## HZO in Cmmm, Li_Zr center, in the growth that favours it most, with chemical potentials relative to the elements of -2.77 eV for Li and -9.04 eV for Zr
r2SCAN with HSE06 band edges results
remark: the host itself is unstable; the chemical potentials are unsure; not checked against measurements
formation energy at the VBM for charge state +2: 3.31 eV
formation energy at the VBM for charge state +1: 4.20 eV
formation energy at the VBM for charge state 0: 5.31 eV
formation energy at the VBM for charge state -1: 6.62 eV
formation energy at the VBM for charge state -3: 8.43 eV
defect formation energy at mid-gap: 0.48 eV

## cubic lanthanum oxide, Si_i center, in the growth that favours it most, with chemical potentials relative to the elements of -0.28 eV for Si
r2SCAN with HSE06 band edges results
remark: a lower state may be missing; an unsure finite-size correction; not checked against measurements
formation energy at the VBM for charge state +4: -11.42 eV
defect formation energy at mid-gap: -1.57 eV

## BiSbTe3 in P2/m, Cu_i center, an ordered alloy, in the growth that favours it most, with chemical potentials relative to the elements of 0 eV for Cu
r2SCAN+rVV10 with HSE06 band edges + a hydrogenic model with r2SCAN's band mass results
remark: an unsure finite-size correction; a lower state may be missing; not checked against measurements
formation energy at the VBM for charge state 0: 0.86 eV

## rhombohedral barium titanate, Mn_Ti center, in the growth that favours it most, with chemical potentials relative to the elements of -0.92 eV for Mn and -4.63 eV for Ti
r2SCAN with HSE06 band edges results
remark: not checked against measurements
formation energy at the VBM for charge state +2: -0.82 eV
formation energy at the VBM for charge state +1: -0.11 eV
formation energy at the VBM for charge state 0: 0.72 eV
formation energy at the VBM for charge state -1: 3.00 eV
formation energy at the VBM for charge state -2: 5.50 eV
defect formation energy at mid-gap: 0.72 eV

## indium phosphide, vanadium on the indium site, in the growth that favours it most, with chemical potentials relative to the elements of -1.68 eV for V and -0.52 eV for In
r2SCAN+rVV10 with HSE06 band edges results
remark: the defect may not keep this charge in a larger cell; not checked against measurements
formation energy at the VBM for charge state +2: 1.58 eV

## inverse spinel zinc orthostannate in P4122, Y_Sn center, with chemical potentials relative to the elements of 0 eV for Y and 0 eV for Sn
r2SCAN with HSE06 band edges + a polaron self-interaction correction results
remark: not checked against measurements
formation energy at the VBM for charge state 0: -2.05 eV

## MgZnO2 in Pmc21, H_i center, an ordered alloy, in the growth that favours it most, with chemical potentials relative to the elements of -0.71 eV for H
r2SCAN with HSE06 band edges results
remark: a lower state may be missing; not checked against measurements
formation energy at the VBM for charge state +1: -1.37 eV
formation energy at the VBM for charge state -1: 6.01 eV
defect formation energy at mid-gap: 0.56 eV

## bixbyite scandium oxide, W_i center, with the pure elements as reservoirs
DFT-HSE06 results
remark: a lower state may be missing; a hybrid suits this metal reservoir poorly; not checked against measurements
formation energy at the VBM for charge state +1: 2.45 eV
formation energy at the VBM for charge state 0: 6.84 eV

## GaAl3P4 in P-43m, Ba_Ga center, an ordered alloy, in the growth that favours it most, with chemical potentials relative to the elements of -2.41 eV for Ba and -0.74 eV for Ga
r2SCAN with HSE06 band edges results
remark: not converged with the cell's size; the defect may not keep this charge in a larger cell; not checked against measurements
formation energy at the VBM for charge state +2: 3.77 eV

## rhombohedral bismuth selenide in R-3m, As_i center, in the growth that favours it most, with chemical potentials relative to the elements of 0 eV for As
r2SCAN+rVV10 with HSE06 band edges results
remark: a lower state may be missing; not checked against measurements
formation energy at the VBM for charge state +3: 0.07 eV
formation energy at the VBM for charge state +1: 1.50 eV
formation energy at the VBM for charge state -1: 2.94 eV
formation energy at the VBM for charge state -3: 5.29 eV
defect formation energy at mid-gap: 1.28 eV

## alpha-gallium oxide, Ag_i center, in the growth that favours it most, with chemical potentials relative to the elements of 0 eV for Ag
r2SCAN with HSE06 band edges + a hydrogenic model with r2SCAN's band mass results
remark: a lower state may be missing; not checked against measurements
formation energy at the VBM for charge state 0: 7.63 eV

## Ge4Se3S in P-1, Mn_i center, an ordered alloy, in the growth that favours it most, with chemical potentials relative to the elements of -1.8 eV for Mn
r2SCAN+rVV10 with HSE06 band edges results
remark: a lower state may be missing; the defect may not keep this charge in a larger cell; not checked against measurements
formation energy at the VBM for charge state +3: 1.32 eV

## wurtzite BeO in P63mc, Re on Be's site, in the growth that favours it most, with chemical potentials relative to the elements of 0 eV for Re and -3.48 eV for Be
r2SCAN with HSE06 band edges results
remark: an unsure finite-size correction; not checked against measurements
formation energy at the VBM for charge state +5: -3.10 eV
formation energy at the VBM for charge state +4: -3.15 eV
formation energy at the VBM for charge state +3: -2.74 eV
formation energy at the VBM for charge state +2: -0.49 eV
formation energy at the VBM for charge state -3: 30.51 eV
formation energy at the VBM for charge state -4: 39.26 eV

## InAl3P4 in P-43m, Y_In center, an ordered alloy, in the growth that favours it most, with chemical potentials relative to the elements of -3 eV for Y and 0 eV for In
r2SCAN with HSE06 band edges results
remark: the defect may not keep this charge in a larger cell; not checked against measurements
formation energy at the VBM for charge state +1: 2.49 eV
formation energy at the VBM for charge state -1: 4.92 eV

## Al4Sb3As in P-43m, Ru_i center, an ordered alloy, in the growth that favours it most, with chemical potentials relative to the elements of -1.3 eV for Ru
r2SCAN+rVV10 with HSE06 band edges results
remark: a lower state may be missing; the defect may not keep this charge in a larger cell; not checked against measurements
formation energy at the VBM for charge state -2: 6.65 eV

## orthorhombic YF3 in Pnma, interstitial P, in the growth that favours it most, with chemical potentials relative to the elements of 0 eV for P
r2SCAN with HSE06 band edges results
remark: a lower state may be missing; not checked against measurements
formation energy at the VBM for charge state -4: 37.32 eV
defect formation energy at mid-gap: 6.27 eV